* ZrTiZn4 (space group F-43m), Li substituting for Zn, 1 in 16: r²SCAN density of electronic states g(E) within roughly 0.4 eV on either side of the Fermi level 0.417 states/eV per atom, near-EF spin polarization 4.86 %, max. atomic spin moment ms 1.533 μB
* TiNi9Sb2 (space group P4/mmm, no. 123), neutral titanium antisite on the nickel site (site 4 of 4), 48-atom cell: OFR2 density of electronic states g(E) within roughly 0.4 eV on either side of the Fermi level 0.709 states/eV per atom